Computed values

AlMe2Cl adsorbed on α-cristobalite SiO2(101) with 4.9 F per nm², adsorbed as the whole molecule, 0.61 per square nanometre | r2SCAN+rVV10 | Bader charge on the adsorbate (net, positive for electron loss) 0.05 e | E_vac(after adsorption) − E_vac(before adsorption) 0.09 eV
cyclo[CCHCHCHCH] adsorbed on MoSi₂(112), tetragonal polymorph, Si-terminated | rev-vdW-DF2 | Bader charge on the adsorbate (net) -1.24 e | ΔΦ_ads at an area of 1.24 nm² per adsorbate -0.33 eV | maximum harmonic vibrational wavenumber of the adsorbate 3125 cm-1
CF₃COOH on clean TiN(100), adsorbed as the whole molecule, 0.86 per square nanometre | r2SCAN+rVV10 (remark: at best metastable, as a reacted form is lower in r2SCAN+rVV10) | Bader charge on the adsorbate (net, positive for electron loss) -0.53 e | change in surface work function due to the adsorbate 0.38 eV
N2H4* on Mo(110) with C5H5 preadsorbed at 2.3 nm⁻², 1.75 nm² cell | rev-vdW-DF2 | Bader charge on the adsorbate (net) -0.02 e | ΔΦ (after minus before adsorption) -0.29 eV | maximum harmonic vibrational wavenumber of the adsorbate 3296 cm-1
cyclo[CCCH2CH2CCHCH2CH] adsorbed on Ru(0001) | rev-vdW-DF2 | Bader charge on the adsorbate (net) -0.99 e | ΔΦ_ads at an area of 1.02 nm² per adsorbate -0.89 eV | maximum harmonic vibrational wavenumber of the adsorbate 3007 cm-1
Ta(NH₃)Cl₃ adsorbed on the N termination of epsilon-TaN(101̄1) | rev-vdW-DF2 | Bader charge on the adsorbate (net) -0.19 e | ΔΦ_ads at an area of 1.12 nm² per adsorbate -1.00 eV | maximum harmonic vibrational wavenumber of the adsorbate 3436 cm-1
trisilylamine adsorbed on bare α-Al2O3(0001), coverage 0.73 per nm², intact | r2SCAN+rVV10 (remark: at best metastable, as a reacted form is lower in r2SCAN+rVV10) | Bader charge on the adsorbate (net, positive for electron loss) 0.00 e | E_vac(after adsorption) − E_vac(before adsorption) -0.04 eV
Ti(CH₃)₂Cl₂ on the Al-terminated (110) surface of Al₃Ti | rev-vdW-DF2 | Bader charge on the adsorbate (net) -1.72 e | ΔΦ_ads at an area of 1.4 nm² per adsorbate -0.07 eV | maximum harmonic vibrational wavenumber of the adsorbate 2994 cm-1
adsorption system of Mo(CO)₆ on hydroxylated Y₂O₃(111) (bixbyite), 3.1 bridging OH nm^-2, adsorbed as the whole molecule, 0.52 per square nanometre | r2SCAN+rVV10 (remark: a bond of the surface opens) | Bader charge on the adsorbate (net, positive for electron loss) -0.43 e | E_vac(after adsorption) − E_vac(before adsorption) 0.96 eV
Co(0001) with adsorbed CH₃N(CH₂)CHCN(CH₃)CH₃ | rev-vdW-DF2 | Bader charge on the adsorbate (net) -0.75 e | ΔΦ_ads at an area of 0.85 nm² per adsorbate -1.73 eV | maximum harmonic vibrational wavenumber of the adsorbate 3027 cm-1
atomic O adsorbed on fluorinated MgO(111), with 13.1 bridging F per nm², areal density of adsorbates: 1.09 nm⁻² | r2SCAN+rVV10 (remark: a bond of the surface opens) | Bader charge on the adsorbate (net, positive for electron loss) -0.90 e | E_vac(after adsorption) − E_vac(before adsorption) -0.04 eV | absolute Hirshfeld spin moment of the adsorbate 0.00 μB
cyclo[CCHCHCHCH] adsorbed on Rh(111) precovered with 9.9 O per nm², slab cell with a surface area of 1.01 nm² | rev-vdW-DF2 (remark: the layer rearranges into a higher form than its reference, and a lower one may exist; the search may have missed a lower arrangement of the layer) | Bader charge on the adsorbate (net) -0.02 e | ΔΦ (after minus before adsorption) -0.97 eV | maximum harmonic vibrational wavenumber of the adsorbate 3117 cm-1
ZnMe2 adsorbed on Si(111), with one H on each top Si atom, adsorbed as the whole molecule, 0.87 per square nanometre | r2SCAN+rVV10 | Bader charge on the adsorbate (net, positive for electron loss) -0.01 e | E_vac(after adsorption) − E_vac(before adsorption) 0.06 eV
ZrCp(NMe2)3 adsorbed on Si0.5Ge0.5(100)-(2×1), with one Cl on each dimer atom, adsorbed as the whole molecule, 0.82 per square nanometre | r2SCAN+rVV10 (remark: the gap nearly closes, so it's sensitive to the cell and method; one random arrangement of the alloy) | Bader charge on the adsorbate (net, positive for electron loss) 0.09 e | E_vac(after adsorption) − E_vac(before adsorption) -0.34 eV
BuNH2 adsorbed on hydroxylated anatase TiO2(001), with 4.7 terminal OH per nm², adsorbed as the whole molecule, 0.78 per square nanometre | r2SCAN+rVV10 (remark: the real surface's reconstruction is left out; at best metastable, as a reacted form is lower in r2SCAN+rVV10) | Bader charge on the adsorbate (net, positive for electron loss) 0.15 e | E_vac(after adsorption) − E_vac(before adsorption) -0.63 eV
atomic O adsorbed on a free monolayer of MoS2, with one top S in 16 missing, areal density of adsorbates: 0.72 nm⁻² | r2SCAN+rVV10 | Bader charge on the adsorbate (net, positive for electron loss) -1.05 e | E_vac(after adsorption) − E_vac(before adsorption) 0.06 eV | absolute Hirshfeld spin moment of the adsorbate 0.00 μB
MeCp adsorbed on Al/Sc-terminated Al3Sc(111) | rev-vdW-DF2 | Bader charge on the adsorbate (net) -0.62 e | ΔΦ_ads at an area of 1.16 nm² per adsorbate -0.45 eV | maximum harmonic vibrational wavenumber of the adsorbate 3117 cm-1
SiH₃Cl adsorbate on a hydroxylated monoclinic HfO₂(1̄11) surface with terminal and bridging OH coverages of 2.3 and 2.3 per nm², respectively, adsorbed as the whole molecule, 0.76 per square nanometre | r2SCAN+rVV10 (remark: partly dissociated, with a bond stretched by over 18%; at best metastable, as a reacted form is lower in r2SCAN+rVV10) | Bader charge on the adsorbate (net, positive for electron loss) 0.14 e | E_vac(after adsorption) − E_vac(before adsorption) 0.19 eV
Mo(HCl)(NH2)Cl2 adsorbed on Mo/N-terminated β-Mo2N(001) | rev-vdW-DF2 (remark: some starts fell apart, so it may be short-lived) | Bader charge on the adsorbate (net) -0.82 e | ΔΦ_ads at an area of 1.08 nm² per adsorbate -0.39 eV | maximum harmonic vibrational wavenumber of the adsorbate 3410 cm-1
SiH2(NMe2)2 adsorbed on bare RuAl(110), coverage 1.00 per nm², intact | r2SCAN+rVV10 (remark: at best metastable, as a reacted form is lower in r2SCAN+rVV10) | Bader charge on the adsorbate (net, positive for electron loss) -0.33 e | change in surface work function due to the adsorbate -0.83 eV
RuO₄ on θ = 0.5 ML O (threefold hollows, 2×1) on W(110), adsorbed as the whole molecule, 0.88 per square nanometre | r2SCAN+rVV10 (remark: at best metastable, as a reacted form is lower in r2SCAN+rVV10) | Bader charge on the adsorbate (net, positive for electron loss) -1.67 e | change in surface work function due to the adsorbate 0.56 eV
(3-aminopropyl)triethoxysilane adsorbed on β-Si3N4(0001) with 6.0 NH2 and 6.0 NH per nm², adsorbed as the whole molecule, 0.67 per square nanometre | r2SCAN+rVV10 | Bader charge on the adsorbate (net, positive for electron loss) -0.03 e | E_vac(after adsorption) − E_vac(before adsorption) -0.10 eV
NH2 adsorbed on Ir(111) precovered with 1.9 (MeCp) per nm², 1.61 nm² cell | rev-vdW-DF2 | Bader charge on the adsorbate (net) -0.25 e | ΔΦ (after minus before adsorption) -0.22 eV | maximum harmonic vibrational wavenumber of the adsorbate 3418 cm-1
WF₆ adsorption on GaN(0001) covered by OH on 0.75 and H₂O on 0.25 of the top Ga atoms, adsorbed as the whole molecule, 0.95 per square nanometre | r2SCAN+rVV10 (remark: the slab has an unscreened polarization field; the surface is metastable, as it has a lower form; a bond of the surface opens) | Bader charge on the adsorbate (net, positive for electron loss) -0.51 e | E_vac(after adsorption) − E_vac(before adsorption) 1.41 eV
pyridine adsorbed on bare amorphous InGaZnO4, adsorbed as the whole molecule, 0.86 per square nanometre | r2SCAN+rVV10 (remark: one small patch, and a learned potential made the glass) | Bader charge on the adsorbate (net, positive for electron loss) 0.12 e | E_vac(after adsorption) − E_vac(before adsorption) -1.37 eV
CH3C adsorbed on Si-terminated NbSi2(10-12) | rev-vdW-DF2 | Bader charge on the adsorbate (net) -1.63 e | ΔΦ_ads at an area of 1.53 nm² per adsorbate -0.15 eV | maximum harmonic vibrational wavenumber of the adsorbate 2972 cm-1
TiF₄ adsorbed on the Si-terminated C54-TiSi₂(111) surface precovered with 8.8 Si atoms/nm², slab cell with a surface area of 1.36 nm² | rev-vdW-DF2 | Bader charge on the adsorbate (net) -0.12 e | ΔΦ (after minus before adsorption) 0.34 eV | maximum harmonic vibrational wavenumber of the adsorbate 752 cm-1
MoO2Cl2 adsorbed on bare CoSi2(111), ending in a Si-Co-Si trilayer, coverage 0.91 per nm², intact | r2SCAN+rVV10 (remark: partly dissociated, with a bond stretched by over 18%) | Bader charge on the adsorbate (net, positive for electron loss) -2.61 e | change in surface work function due to the adsorbate 0.45 eV
Bi(OtBu)3 adsorbed on bare Cu(111), coverage 0.67 per nm², intact | r2SCAN+rVV10 | Bader charge on the adsorbate (net, positive for electron loss) -0.62 e | change in surface work function due to the adsorbate -1.29 eV
Cu(CH3C(O)CHC(CH2)O)(acac) adsorbed on Al-terminated θ-CuAl2(001), acac: acetylacetonate | rev-vdW-DF2 (remark: the surface itself rearranges; a bond is so stretched that an adsorbate may be little more than its pieces) | Bader charge on the adsorbate (net) -4.78 e | ΔΦ_ads at an area of 1.83 nm² per adsorbate -0.40 eV | maximum harmonic vibrational wavenumber of the adsorbate 3087 cm-1
Hf(NEt2)4 adsorbed on hydroxylated monoclinic ZrO2(-111), with 4.5 bridging OH per nm², adsorbed as the whole molecule, 0.56 per square nanometre | r2SCAN+rVV10 (remark: at best metastable, as a reacted form is lower in r2SCAN+rVV10) | Bader charge on the adsorbate (net, positive for electron loss) 0.04 e | E_vac(after adsorption) − E_vac(before adsorption) -0.13 eV